formula, symmetry, system, functional, remark, result
CrFeB₈, #10, "biaxial ε_∥ = -2.4%, (001) plane", DFT (PBEsol), -, "energy relative to the unstrained cell 17.54 meV/atom; mean in-plane stress, positive in tension -16.34 GPa"
AgRu, #187, -, r2SCAN+rVV10, -, volume 15.2 Å³ per atom
Pb2TiMnO6, P4/mmm, -, DFT (PBE), -, density of states within about 0.2 eV of the Fermi level 0.125 states/eV per atom; spin polarisation near the Fermi level 93.00 %; largest spin moment on one atom 2.642 μB
Ru₂CoNiSi₈, #99, -, r2SCAN meta-GGA, -, density of states within about 0.4 eV of the Fermi level 0.386 states/eV per atom
Mo₂Cr₂CN₃, #187, "ordering with P6̄m2 symmetry, 15% of pairs unlike", r2SCAN meta-GGA, -, density of states within about 0.4 eV of the Fermi level 0.493 states/eV per atom
VNbS₄, -, "two-dimensional crystal, strained +1% along both in-plane axes", SevenNet-0 (machine-learned potential), -, "energy relative to the unstrained cell 2.214 meV/atom; mean in-plane stress, positive in tension 1.116 N/m"
C14 ZrMn2, P63/mmc, -, WC, doubtful, largest spin moment on one atom 0.795 μB
WC-type MoN, P-6m2, -, r2SCAN meta-GGA, -, density of states within about 0.2 eV of the Fermi level 0.536 states/eV per atom; mean Fermi velocity 6.409 10⁵ m/s